MgZn5O6 (No. 156), +2% biaxial strain in the (0001) plane, other dimensions held by DFT-PBEsol (remark: doubtful: the differences between the cells may be largely numerical noise or rounding) => reciprocal of the direction-averaged inverse hole effective mass 0.545 m0
NaBa4Bi3O (No. 140), +3% uniaxial strain along [001] by DFT-PBEsol (remark: doubtful: the gap is so narrow that the bands may be inverted) => reciprocal of the direction-averaged inverse hole effective mass 0.548 m0
InAlO3 (No. 167) by DFT-PBE => reciprocal of the direction-averaged inverse hole effective mass 1.867 m0
Ba3CaTa2O9 (P63/mmc) by AM05 => reciprocal of the direction-averaged inverse hole effective mass 2.463 m0
InGe2SbS5, sheet, +3.6% biaxial strain in its plane by DFT-PBE (remark: doubtful) => reciprocal of the direction-averaged inverse hole effective mass 0.605 m0
Ca2BiNbO6 (No. 87), on the lattice of Sr2BiNbO6 by TPSS => reciprocal of the direction-averaged inverse hole effective mass 0.476 m0
La2YLuO6 (No. 6), -0.8% biaxial strain in the (100) plane by DFT-PBE (remark: doubtful) => reciprocal of the direction-averaged inverse hole effective mass 6.474 m0
wurtzite magnesium telluride, -1% biaxial strain in the (0001) plane by DFT-PBEsol => reciprocal of the direction-averaged inverse hole effective mass 0.469 m0
Ga7BN8 (No. 6) by GLLB-SC => reciprocal of the direction-averaged inverse hole effective mass 0.566 m0
ScInSiGeO7 (P1), +1.2% biaxial strain in the (001) plane by r2SCAN+D3(BJ)-ATM => reciprocal of the direction-averaged inverse hole effective mass 2.192 m0
WMoS3Se (No. 156), +2% biaxial strain in the (0001) plane by DFT (LDA) => reciprocal of the direction-averaged inverse hole effective mass 0.624 m0
SnGeO4 (No. 31) by PBE+U => reciprocal of the direction-averaged inverse hole effective mass 1.540 m0